An In atom (neighbours O at 2.06, 2.09, 2.11, 2.16 and 2.18 Å; nearest metal Zn at 3.07 Å) in non-crystalline In–Ga–Zn oxide with [In]:[Ga]:[Zn] = 1:3:6 (quenched, defect-free, sample ID 8) was studied in DFT-r2SCAN (remark: not checked against measurements; a learned potential made the glass), where its initial-state In 1s binding energy relative to the average for indium in the defect-free film equals 0.08 eV.

The reaction H* + H* → H2(g) (recombinative desorption) at neighbouring atoms of two dimers in one row (Si-H and Si-H) on H-covered Ge(001)-2×1 whose top layer is Si (2.56 nm² surface cell) was studied in transition-state theory on r2SCAN+rVV10 (remark: this method missed its lab check on barriers), where its log₁₀ of the first-order rate constant for barrier crossing at 300 °C, in s⁻¹ equals -6.3, its log₁₀ of the first-order rate constant for barrier crossing at 400 °C, in s⁻¹ equals -3.3 and its log₁₀ of the first-order rate constant for barrier crossing at 500 °C, in s⁻¹ equals -1.0.

Within DD-PBE0 on HSE06 geometries, interstitial W in zinc-blende GaAs (F-43m) (charge +2, spin 1, about C3v symmetry, nucleus: W with 4 Ga at 2.56 to 2.69 Å and 6 As at 2.78 to 2.85 Å, part of the defect and with the most spin) (remark: transition-metal guests' couplings missed their lab check; the orbital term is left out, and may be large; the isotropic part lacks core polarization) is found to have an anisotropic ¹⁸³W hyperfine coupling constant b (A∥ = a + 2b) of -9.81 MHz.

The Sb_Al defect in ordered In0.5Al0.5P (P-4m2) was studied in DD-RSH-CAM, where its shortest Sb–P separation, defect charge -1 equals 2.58 angstrom and its displacement of Sb from the lattice site in charge state -1 equals 0.66 angstrom.

the PtSe2/Al2Se3 heterobilayer with polar α-In2Se3-type Al2Se3 (commensurate 1×1 on 1×1 cell with the polar layer strained, its dipole moment away from PtSe2, contact on its octahedrally coordinated side) was studied in rev-vdW-DF2 (remark: not checked against measurements), where its energy of the valence band top measured from the vacuum level above equals -5.829 eV and its conduction band minimum relative to the top vacuum level equals -5.118 eV.

Within DFT-r2SCAN, the Te recoil in Sb2Te3 (tetradymite-type host, struck atom bonded to 3 Sb, 140-atom supercell, 0 K, lattice from r2SCAN+rVV10, kick about 3° from [0001], 53° from a neighbour bond, straight-line path 2.3 Å from the Te atom 3.8 Å ahead, one MD trajectory after a 11.9 eV recoil) (remark: not checked against measurements) is found to have a stored defect energy after relaxation of 1.10 eV.

a shorted capacitor of polar (Pca21) Hf0.5Zr0.5O2 (111) between Pt(111) electrodes (6 cation planes thick, ordered alloy, fcc Pt strained to fit the film, abrupt single-domain model, polarization counted from cubic fluorite, with Nb in place of all the outermost cations and 1/2 O added for each outermost cation at its top interface) was studied in PBEsol on r2SCAN+rVV10 geometries (remark: not checked against measurements; an electrode reconstructed), where its energy asymmetry between the polar states, E(Pup) − E(P_down) equals 0.08 J m⁻².

Within DD-PBE0 on HSE06 geometries, the vanadium interstitial in diamond-cubic Ge (Fd-3m) (at the measured lattice, charge +1, spin 2, about Td symmetry, nucleus: Ge with 4 Ge at 2.43 to 2.51 Å and 1 V at 2.57 Å, 2.57 Å from the atom with the most spin, mean of 4 alike) (remark: a mean over unlike nuclei or directions) is found to have an integrated spin magnetization in the atom's Voronoi volume of 0.065 electrons.

the reactant complex of the gas-phase protolysis MoH2Cp2 + H2O2 → MoH(OOH)Cp2 + H2 (2S+1 = 1) was studied in ωB97X-D3(BJ), where its H–H distance (bond formed in the reaction) equals 1.79 angstrom and its MBO(H–H) for the bond made in the reaction equals 0.05.

layered hexagonal (held flat) Al0.75Sc0.25N with C on 4.17% of the anion sites and O on 4.17% of the anion sites (stress-free, one quasi-random Al36Sc12C2N44O2 cell) was studied in HSE06 on r2SCAN+rVV10 geometries (remark: this method missed its lab check), where its calculated VBM–CBM gap (counting any defect levels) equals 2.76 eV.

A Ga atom (bonded to 4 O at 1.85 to 1.88 Å) in non-crystalline Ga2O3 (quenched, defect-free, sample ID 6) was studied in LAK on r2SCAN geometries (remark: such values missed their lab check; a learned potential made the glass), where its gallium-71 quadrupolar coupling C_Q equals 8.2 MHz.

Within harmonic transition-state theory on rev-vdW-DF2, H loss from Ta(CH3)3Cl2* to give Ta(CH2)(CH3)2Cl2* and H* on the Al-terminated (110) facet of Al3Ta already carrying 17.9 Ta adatoms per nm² (surface cell area 1.4 nm²) (remark: this method missed its lab check on clean surfaces' barriers; may be too fast, as any rise to the separated fragments isn't counted) is found to have a log10 of the reactive sticking probability at 300 °C of 0.0.

Within DFT-r2SCAN, the Mn_Ti defect in tetragonal SrTiO3 (I4/mcm) (spin state with total moment 3 μB for defect charge 0 and 4 μB for defect charge -1) (remark: depends on the cell's size; may include a distortion of the host itself; from an extrapolated curve; such barriers missed their lab check, and real ones can be far lower) is found to have a classical barrier to electron trapping by the defect in charge state 0, from configuration-coordinate curves of 0.18 eV, a Marcus barrier for electron capture in charge state 0 of 0.18 eV and a Marcus barrier for hole capture in charge state -1 of 0.20 eV.

Within LAK on r2SCAN geometries, a Zn atom (bonded to 4 O; 2.94 Å from the defect) at an O vacancy holding two H (charge +2; as one H on metal and a hydroxyl; the missing O was bonded to 1 Ga and 3 Zn; nearest metals Zn at 1.7 Å, Zn at 2.0 Å, Zn at 2.9 Å, Ga at 3.0 Å and Zn at 3.1 Å) in a-Ga-Zn-O (cation ratio Ga:Zn = 1:2) (remark: such values missed their lab check; a learned potential made the glass; includes a lasting rearrangement of the glass) is found to have a ⁶⁷Zn quadrupolar coupling constant C_Q of 20.3 MHz.

The band of the symmetric Pt-C stretch of CH3 bonded to Pt (one mode per cell) at the reacting site after the step Pt(MeCp)Me3 → C9H15Pt* + H* (Pt(MeCp)Me3 dissociates at a C-H bond of the ring's methyl) on Ru(0001), with a quarter layer of O in hcp hollows (2×2) (cell area 1.0 nm²) was studied in rev-vdW-DF2 (remark: such values missed their lab check in r2SCAN+rVV10; the product may have lower forms), where its harmonic frequency equals 547 cm-1.

The Os_Ti defect in rutile TiO2 (charge 0, spin 1, about D2h symmetry, nucleus: Ti with 6 O at 1.92 to 1.97 Å, 3.59 Å from the atom with the most spin, mean of 4 alike) was studied in DFT-HSE06 (remark: hardly checked against measurements for such a metal), where its A_iso(⁴⁷Ti) equals 0.41 MHz and its ⁴⁷Ti anisotropic hyperfine coupling b (A∥ = a + 2b) equals 0.07 MHz.

Within r2SCAN ΔSCF on r2SCAN+rVV10 geometries, a surface N atom (bonded to 4 Al; 0.1 Å below the adsorbate-free surface's top heavy atom) beside reacted MoF6 (split into F4Mo (on Al and N) and 2 × F (on Al)) on clean AlN(10-10) slab (coverage 1.08 × 10¹⁴ cm⁻²) (remark: its lab check passed, but had no case like this; other products may be lower) is found to have an EB(N 1s) (adsorbate-free surface E_vac = 0, calibrated to one experimental line) of 400.92 eV, a N 1s core-level shift with respect to the substrate line of -0.18 eV, a ΔBE_initial(N 1s) vs. substrate peak of -0.35 eV and a core-hole screening contribution to the N 1s BE shift relative to the substrate signal of 0.17 eV.

The reaction O(g) → O(surface) on InP(110) slab, initially bare, with O surface coverage of 4.1 atoms per square nanometre (1.47 nm² surface cell) was studied in HSE06//r2SCAN+rVV10 (remark: r2SCAN+rVV10 missed its lab check on metals; a rebuilt layer, which a real surface needn't reach), where its mean energy of reaction for building up this coverage from zero equals -5.61 eV.

Within binary-encounter-Bethe (BEB) theory on Hartree-Fock orbitals with an ωB97M-V threshold, gaseous SiPhF3 (name: trifluoro(phenyl)silane) (remark: this method missed its lab check) is found to have a σ_max (total electron-impact ionization) of 16.1 Å².

The etch step *TiF2 + *F → TiF3(g) (the Ti is an adatom, and takes F from the terrace) on Ti(0001) with 7.6×10¹⁴ cm⁻² F adsorbed on the terrace (1.19 nm² surface cell) was studied in rev-vdW-DF2//r2SCAN+rVV10 (remark: not checked against measurements; its electronic state is in doubt; r2SCAN+rVV10's magnetism here may be an artefact), where its ΔE to the adsorbed final state, prior to desorption equals 0.62 eV.

Within RPBE//rev-vdW-DF2, the reaction WOCl4(g) + 3 SiH(CH3)3(g) → W(s) + 5/2 SiCl(CH3)3(g) + 1/2 SiCl3CH3(g) + CO(g) + 3 H2(g) (remark: this method missed its lab check, putting depositions too far uphill) is found to have a ZPE-uncorrected reaction energy (electronic energies only) of 0.23 eV, a thermodynamic driving force as ΔG of reaction at 200 °C, each gas at 1 bar of -1.82 eV, a thermodynamic driving force as ΔG of reaction at 300 °C, each gas at 1 bar of -2.17 eV and a thermodynamic driving force as ΔG of reaction at 400 °C, each gas at 1 bar of -2.53 eV.

Within RPBE ΔSCF on r2SCAN+rVV10 geometries, a surface Al atom (bonded to 9 Al, and to Ga of the adsorbate; level with the adsorbate-free surface's top heavy atom; one of 3 alike) beside the adsorbed product of the step GaMe3 → GaMe2* + Me* on adsorbate-free Al(111) (coverage 0.91 × 10¹⁴ cm⁻²) (remark: its lab check passed, but had no case like this; the product may have lower forms) is found to have a BE(Al 2p3/2) relative to the Fermi edge with single-line experimental calibration of 72.64 eV and an Al 2p3/2 core-level shift with respect to the substrate line of 0.00 eV.

Within LAK on r2SCAN geometries, a Zn atom (bonded to 4 O; 3.04 Å from the defect) at interstitial H (charge -1; as H on metal; nearest metals In at 2.0 Å, In at 2.0 Å, Zn at 2.6 Å, Zn at 3.0 Å and Ga at 3.2 Å) in non-crystalline In–Ga–Zn oxide with [In]:[Ga]:[Zn] = 5:1:3 (remark: such values missed their lab check; a learned potential made the glass; usually not the lowest form at this charge) is found to have a ⁶⁷Zn quadrupolar coupling constant C_Q of -16.4 MHz.

Within rev-vdW-DF2, CHC(O)CO* → CHCO* + CO* on Ir(100) is found to have a transition-state C–C bond length for the bond being broken of 1.72 angstrom, a transition-state imaginary-mode wavenumber with immobile slab atoms, sign dropped of 395 cm-1, a q_Bader(ads) at the TS of -0.63 e and a ZPE correction to the forward barrier of -0.03 eV.

An In atom (bonded to 6 O at 2.06 to 2.29 Å) in non-crystalline In2O3 (quenched, defect-free, sample ID 6) was studied in LAK on r2SCAN geometries (remark: such values missed their lab check, which had only other elements; a learned potential made the glass), where its ¹¹⁵In nuclear quadrupole coupling constant (C_Q) equals 153 MHz.

Within PBEsol ΔSCF on HSE06 geometries, an O atom (bonded to 3 Zn at 1.96 to 2.04 Å and 1 In at 2.14 Å; 2.9 Å from the defect's centre; 2.8 Å into the amorphous InGaZn4O7 from the interface) at an O vacancy with added N (charge 0; spin moment 1 μB; 2.2 Å into the amorphous InGaZn4O7 from the interface) in a stack of amorphous Al2O3 on amorphous InGaZn4O7 (remark: atoms' shifts narrowly missed their lab check; one small model of the interface) is found to have an initial-state O 1s CLS vs. the mean line of the defect-free a-InGaZn4O7 interior of -0.29 eV and an O 1s final-state shift, referenced to the mean peak position in the interior of the pristine amorphous InGaZn4O7 of -0.14 eV.

Within harmonic transition-state theory on r2SCAN+rVV10//rev-vdW-DF2, the reaction SiCl* → Cl* + Si* on Ni-terminated δ-Ni2Si(100) (axes b < a < c) precovered with 15.3 Si per nm² (surface cell area 1.05 nm²) (remark: the same calculation in rev-vdW-DF2 missed its lab check on clean surfaces' barriers; the surface itself rearranges; the barrier may be too high, as the path starts above the reactants' lowest state) is found to have a base-10 logarithm of the forward reaction rate constant in s⁻¹ at 200 °C of 2.1, a base-10 logarithm of the forward reaction rate constant in s⁻¹ at 300 °C of 4.0 and a base-10 logarithm of the forward reaction rate constant in s⁻¹ at 400 °C of 5.4.

the gas-phase dissociation Co(CO)2(NO)(py)⁺ → Co(CO)2(NO) + pyridine⁺ (py: pyridine) was studied in ωB97M-V//ωB97X-D3(BJ) (remark: not checked against measurements; spin-contaminated), where its dissociation energy at 0 K equals 3.81 eV.

the reaction in which HF, acting with the H3O⁺ cation, splits the Sn–O bond of SnF3–OSi(OH)3 (a cluster model of tin silicate) in water (3 additional explicit water molecules, 1 M preassociated etchant, incoming ligand binds to the metal first) was studied in ωB97M-V/SMD//B3LYP-D4 (remark: this method missed its lab check; the metal has fewer neighbors than in many solids, so may react far more easily than its film; the metal may hold too few waters; ωB97M-V's barriers on metals are below measured ones; forms with a further bridge, which can be much lower, were left out), where its activation free energy at 25 °C (largest rise from the reactants or any earlier minimum) equals 31.2 kJ/mol and its base-10 logarithm of the per-bond Eyring rate in s⁻¹ at 25 °C and a pre-associated etchant concentration of 1 mol L⁻¹ equals 7.3.

Within HSE06-D3(BJ)//r2SCAN+rVV10, the reaction Si(CF3COO)4* + 4 H* (on O) → Si vacancy holding 4 H + Si(CF3COO)4(g) at a top Si atom (originally bonded to 4 O) on amorphous SiO2 bearing 1.4 free OH groups per nm² (1.45 nm² surface cell) (remark: not checked against measurements; a state is an ion pair, not a neutral adsorbed molecule; a state may be metastable; another Si also takes a fifth neighbour, which the equation doesn't show; crowded by its periodic images; one patch of a glass that a learned potential made; the site is in a strained three-membered ring; the surface is metastable, as it has a lower form) is found to have a desorption energy of the volatile etch product of 1.89 eV.

Within RPBE on rescaled PBEsol geometries, a free-standing (111) slab, 1 nm thick, of Ni (Fm-3m) (5-monolayer film, J ∥ [1-21], 300 K) (remark: not checked against measurements) is found to have a ballistic electrical conductance per unit transverse length of 19.7 G₀/nm, a ballistic conductance normalised to cross-sectional area of 1.49 ×10¹⁵ S/m², a ballistic conductance per area normalized to the bulk value of 0.858, a σ/σ_bulk in the constant relaxation time approximation with τ = τ_bulk of 0.881 and a ratio of majority-spin to total ballistic conductance of 32 %.

Within optB88-vdW//rev-vdW-DF2, the reaction TaH2Cp2* → TaHCp2* + H* on N-terminated ε-TaN(10-11) (remark: this method puts whole depositions too far uphill; an adsorbate's ring lies on the surface, and has nearly left its metal) is found to have a reaction energy at infinite separation of the adsorbed species of -0.63 eV.